Simulation summary

formula & space group & case & functional & lowest optical phonon frequency at Γ (imaginary shown as negative) [cm-1] \\
\hline
ZnTa$_3$N & Cmcm, #63 & - & GGA-PBEsol & 85.82 \\
LaH$_2$Br & R$\bar{3}$m, #166 & - & PBEsol+D3(BJ) & 46.21 \\
PdRb$_2$S$_2$ & Cmc2$_1$, #36 & - & r²SCAN & 16.57 \\
H$_6$MnO$_3$F$_3$ & R3m, #160 & - & PET-OMat-S (machine-learned potential) & -488.2 \\
C6H8O2 & C2/c & at 2 GPa & r2SCAN+D3(BJ) & 54.24 \\
SnPt$_2$Ca$_5$ & I4/mcm, #140 & - & SevenNet-l3i5 (machine-learned potential) & 52.63 \\
PbRhF6 & R-3 & - & SevenNet-l3i5 (machine-learned potential) & 88.18 \\
Ge2Sn2Se3Te & P4mm & - & PET-OMAD-S (machine-learned potential) & -85.72 \\
Cu$_7$Ni$_3$ & Cm, #8 & - & PET-OMat-S (machine-learned potential) & 104.2 \\
FeIrLaB$_2$ & I$\bar{4}$m2, #119 & - & MACE-MPA-0 (machine-learned potential) & 84.22 \\
ZnPbTe$_2$ & R3m, #160 & - & DFT-LDA & 24.68 \\
Zn$_4$Pt$_3$ & R$\bar{3}$m, #166 & - & GGA-PBEsol & 58.24 \\
Ga$_2$In$_5$N$_7$ & R3m, #160 & - & GFN1-xTB (tight binding) & 33.91 \\
Tm2PdPtP2 & P-4m2 & - & PET-OMat-S (machine-learned potential) & 49.10 \\
In$_6$Pd$_2$Ni$_2$Ca & Amm2, #38 & - & GGA-PBEsol & 66.94 \\
Sr2Cr3O3S2 & Pbam & - & PET-OMat-S (machine-learned potential) & 57.05 \\